Simulation summary

r2SCAN+rVV10 run on AgAuCl2 (space group C2/m) finished: electric field gradient V_zz at Ag = 12.6 ×10²¹ V/m², η of the EFG at Ag = 0.01, electric field gradient V_zz at Cl = 15.9 ×10²¹ V/m², η of the EFG at Cl = 0.06, absolute value of the nuclear quadrupole coupling constant of chlorine = 31.4 MHz, Cl NQR frequency ν_NQR (highest line) = 15.7 MHz
r2SCAN+rVV10 run on Sr4BiNTe (space group I4mm) finished: electric field gradient V_zz at Bi = -7.12 ×10²¹ V/m², η of the EFG at Bi = 0.00, absolute value of the nuclear quadrupole coupling constant of bismuth = 72.6 MHz, Bi NQR frequency ν_NQR (highest line) = 12.1 MHz, electric field gradient V_zz at N = 2.02 ×10²¹ V/m², η of the EFG at N = 0.00
r2SCAN+U run on Mg2NbMoO6 (space group R3) finished: electric field gradient V_zz at Nb = 1.36 ×10²¹ V/m², η of the EFG at Nb = 0.00, absolute value of the nuclear quadrupole coupling constant of niobium = 10.5 MHz, Nb NQR frequency ν_NQR (highest line) = 1.75 MHz, electric field gradient V_zz at Mo = 0.77 ×10²¹ V/m², η of the EFG at Mo = 0.00
r2SCAN meta-GGA run on Sc3CoNi (space group Pmmn) finished: electric field gradient V_zz at Co = -0.70 ×10²¹ V/m², η of the EFG at Co = 0.24, absolute value of the nuclear quadrupole coupling constant of cobalt = 7.15 MHz, Co NQR frequency ν_NQR (highest line) = 1.52 MHz, electric field gradient V_zz at Ni = 0.78 ×10²¹ V/m², η of the EFG at Ni = 0.25
r2SCAN meta-GGA run on TiNi2Pt8 (space group C2/m) finished: electric field gradient V_zz at Ti = 0.86 ×10²¹ V/m², η of the EFG at Ti = 0.95, absolute value of the nuclear quadrupole coupling constant of titanium = 5.12 MHz, Ti NQR frequency ν_NQR (highest line) = 0.991 MHz, electric field gradient V_zz at Ni = -4.43 ×10²¹ V/m², η of the EFG at Ni = 0.48
r2SCAN meta-GGA run on Li3Sc2PuSe6 (space group C2/m) finished: electric field gradient V_zz at Sc = -0.126 ×10²¹ V/m², η of the EFG at Sc = 0.20, absolute value of the nuclear quadrupole coupling constant of scandium = 0.672 MHz, Sc NQR frequency ν_NQR (highest line) = 0.143 MHz
r2SCAN+rVV10 run on C15H14BrN2O3V (space group Pc) finished: electric field gradient V_zz at V = -6.05 ×10²¹ V/m², η of the EFG at V = 0.94, absolute value of the nuclear quadrupole coupling constant of vanadium = 7.61 MHz, V NQR frequency ν_NQR (highest line) = 1.48 MHz, electric field gradient V_zz at Br = 75.6 ×10²¹ V/m², η of the EFG at Br = 0.08
r2SCAN+rVV10 run on ZnGa3Sb4 (space group I-42m) finished: electric field gradient V_zz at Zn = -0.13 ×10²¹ V/m², η of the EFG at Zn = 0.00, absolute value of the nuclear quadrupole coupling constant of zinc = 0.373 MHz, Zn NQR frequency ν_NQR (highest line) = 0.112 MHz, electric field gradient V_zz at Sb = -8.78 ×10²¹ V/m², η of the EFG at Sb = 0.05